Simulation summary

At the MS-B86bl level, orthorhombic ordered Ta1.5Nb0.5WCu (Pmm2) shows a density of states within about 0.2 eV of the Fermi energy of 0.854 states/eV per atom.

According to LDA, tetragonal Al2Co3Nb (P4/mmm) has a density of states within about 0.2 eV of the Fermi energy of 0.529 states/eV per atom.

According to LDA, full-Heusler GaRu2Ti has a density of states within about 0.2 eV of the Fermi energy of 0.889 states/eV per atom and an average electron speed at the Fermi level of 3.344 10⁵ m/s.

At the HSE03 level, hexagonal CHf2Se (P6_3/mmc) (biaxial ε_∥ = +2.4%, (0001) plane) shows a density of states within about 0.2 eV of the Fermi energy of 0.147 states/eV per atom.